| crystal | symmetry | system | functional | result |
|---|---|---|---|---|
| rhombohedral LuBi15Zr16O56 | R-3m | - | r2SCAN | volume 14.2 Å^3/atom |
| cubic BaLa2O4 | Fd-3m | Ca(La) | the study of a defect (r2SCAN, against HSE06's band edges, with one trapped carrier's self-interaction removed) | ΔEf of the defect at midgap under optimal growth conditions for its formation 0.07 eV |